MgZnO2 (space group Pmc2_1), interstitial C atom, atomically ordered alloy
functional: DFT-r2SCAN
Bader charge of the C atom (defect charge +4): 2.31 e
Bader charge of the C atom (defect charge +2): 1.21 e
Bader charge of the C atom (defect charge +1): 0.54 e
Bader charge of the C atom (defect charge 0): -0.09 e

GaAlSb2 (space group P-4m2), C on the Ga site, atomically ordered alloy
functional: r²SCAN+rVV10
remark: this charge state isn't settled
Bader charge of the C atom (defect charge +1): -1.11 e

Al7BN8 (space group Cm), C on the N site, ordered alloy, Wyckoff position 2a, neighbors: 1 B + 3 Al, mean distance 1.83 Å
functional: DFT-r2SCAN
Bader charge of the C atom (defect charge +5): 0.63 e

Ga3AlP4 (space group P-43m), C on the Al site, atomically ordered alloy
functional: DFT-r2SCAN
Bader charge of the C atom (defect charge +1): -1.06 e
Bader charge of the C atom (defect charge 0): -1.41 e
Bader charge of the C atom (defect charge -1): -1.79 e